First-principles data

Within rVV10, a Bi dopant on a Te site (BiTe) in orthorhombic ordered WSe1.5Te0.5 (Pmm2, orthorhombic) (substituted fraction x = 1/4) is found to have an energy of substitution of 1.5 eV.
An In dopant on a Sn site (InSn) in hexagonal SnNb4C2P (P-6m2, hexagonal) (substituted fraction x = 1/4) was studied in MS1 (remark: doubtful: it includes the strain energy of another functional's geometry), where its energy of substitution equals 0.0 eV.
Within PBEsol, Mg substituting for Si (site 1 of 2) in SiO2 (C2/m) (1 in 12) (remark: doubtful: it relaxed to a cell whose proportions differ from the given one's by over 8%) is found to have an energy of substitution of 6.8 eV.
A Sb dopant on a Bi site (SbBi) in orthorhombic BiCu3S4 (Pmn2_1, orthorhombic) (substituted fraction x = 1/4) was studied in r2SCAN+D3(BJ)-ATM (remark: doubtful: it includes the strain energy of another functional's geometry), where its energy of substitution equals -0.1 eV.
Within PBEsol, a P dopant on a N site (PN) (next to 5 Ti and 1 Zr) in tetragonal ordered Zr0.2Ti0.8N (I4/m, tetragonal) (substituted fraction x = 1/15) is found to have an energy of substitution of 3.7 eV.
Within PET-OMat-S (machine-learned potential), an Au dopant on a Ni site (AuNi) in cubic ZnNi2Mn (Fm-3m, cubic) (substituted fraction x = 1/16) is found to have an energy of substitution of 0.5 eV.
A Pb dopant on an In site (PbIn) in orthorhombic BiAu2In (Pmmn, orthorhombic) (substituted fraction x = 1/8) was studied in r2SCAN+SOC (remark: doubtful: it includes the strain energy of another functional's geometry), where its energy of substitution equals 0.6 eV.
A S dopant on an O site (SO) (1-fold site) in rhombohedral trisilver arsenate (R3c, rhombohedral) (substituted fraction x = 1/16) was studied in LDA (remark: doubtful: it includes the strain energy of another functional's geometry), where its energy of substitution equals 1.2 eV.